Computed values

We ran r²SCAN on r²SCAN+rVV10 geometries on a surface Al atom (bonded to 5 O, and to S of the adsorbate; 2.0 Å below the adsorbate-free surface's top heavy atom) beside intact adsorbed EtSH on a-Al₂O₃ (7.2 OH/nm²) (coverage 0.90 per nm²) (remark: one small patch, and a learned potential made the glass; the surface is metastable, as it has a lower form) and found that its Bader effective charge of aluminum in the ground state is 2.50 e and its atoms-in-molecules (AIM) charge on Al with the core vacancy present and its charge counted is 2.86 e.
We ran r²SCAN on r²SCAN+rVV10 geometries on an Al atom (bonded to 2 C and Cl, and to O of the surface) of intact adsorbed AlMe2Cl on a-HfO₂ (6.7 OH/nm²) (coverage 0.84 per nm²) (remark: one small patch, and a learned potential made the glass) and found that its Bader effective charge of aluminum in the ground state is 2.34 e, its atoms-in-molecules (AIM) charge on Al with the core vacancy present and its charge counted is 2.48 e and its ΔN_Bader of the adsorbate (core-hole state minus ground state, overestimates charge transfer) is 0.16.
When an Al atom (bonded to 2 C and Cl, and to O of the surface) of intact adsorbed AlMe2Cl on OH-terminated 4H-SiC(0001) (one OH per surface Si atom) (coverage 1.02 per nm²) is calculated with r²SCAN on r²SCAN+rVV10 geometries (remark: an idealized termination), the Bader effective charge of aluminum in the ground state is 2.33 e, the atoms-in-molecules (AIM) charge on Al with the core vacancy present and its charge counted is 2.44 e and the ΔN_Bader of the adsorbate (core-hole state minus ground state, overestimates charge transfer) is 0.15.
When lone Al adatom on a suspended h-BN sheet, one layer thick, with one SW defect (where it lands from above) is calculated with r²SCAN+rVV10 (remark: the atom heals the defect), the Bader effective charge of Al, positive for electron loss is 1.69 e, the Hirshfeld magnetic moment of Al is 0.76 μB, the M_tot is 1 μB and the shortest Al–N distance d_min is 1.82 Å.
We ran r²SCAN on r²SCAN+rVV10 geometries on a surface Al atom (bonded to 6 Ru and 3 Al, and to 2 C and W of the adsorbate; 0.1 Å below the adsorbate-free surface's top heavy atom) beside intact adsorbed W(CO)6 on clean (110) surface of RuAl (coverage 1.00 per nm²) (remark: at best metastable, as a reacted form is lower) and found that its Bader effective charge of aluminum in the ground state is 2.05 e and its atoms-in-molecules (AIM) charge on Al with the core vacancy present and its charge counted is 0.73 e.
When an Al atom (in C4H10Al; bonded to 2 C, and to O and 2 Ir of the surface) of reacted AlEt3 (split into C4H10Al (on Ir and O) and C2H5 (on O)) on 0.25 ML O(fcc)/Ir(111)-(2×2) (coverage 0.98 per nm²) is calculated with r²SCAN on r²SCAN+rVV10 geometries (remark: other products may be lower), the Bader effective charge of aluminum in the ground state is 2.28 e, the atoms-in-molecules (AIM) charge on Al with the core vacancy present and its charge counted is 2.01 e and the ΔN_Bader of the adsorbate (core-hole state minus ground state, overestimates charge transfer) is 1.06.
We ran r²SCAN+rVV10 on Al single atom on a free-standing 1H-MoSe₂ monolayer with a single O-for-Se substitution in the top Se layer (where it lands from below) and found that its Bader effective charge of Al, positive for electron loss is 0.92 e, its Hirshfeld magnetic moment of Al is 0.00 μB, its M_tot is 1 μB and its shortest Al–Se distance d_min is 2.65 Å.
When As_{Al} in wurtzite aluminium nitride (P6₃mc) (charge +2, atom: Al with 4 N at 1.86 to 1.97 Å, 3.2 Å from the defect) is calculated with DFT (r2SCAN), the ground-state partial charge on aluminum from Bader analysis is 2.40 e and the Bader charge difference Δq of Al (defective minus pristine crystal) is 0.00 e.